When PbAlIO6 (space group P312) is calculated with r2SCAN, the rms displacement along one axis at 0 K (Pb) is 0.036 Å, the rms displacement along one axis at 0 K (Al) is 0.045 Å, the rms displacement along one axis at 0 K (I) is 0.029 Å and the rms displacement along one axis at 0 K (O) is 0.055 Å.
We ran r2SCAN+U shifted to the HSE06 gap on monoclinic Na₂NiAsO₇C (space group P2₁/m, monoclinic) and found that its refractive index at 589 nm is 1.81.
We ran GW (G0W0 from r2SCAN) on monoclinic Ti₂HfMg₃N₆ (space group C2/m, monoclinic) and found that its calculated band gap is 1.48 eV.
When 193Ir Mössbauer spectroscopy of monoclinic InIr₂La₆ (space group C2/m, monoclinic) is calculated with r2SCAN, the quadrupole splitting (Ir) is 4.65 mm/s, the field gradient Vzz (Ir) is 29.9 ×10²¹ V/m² and the field gradient's asymmetry (Ir) is 0.24.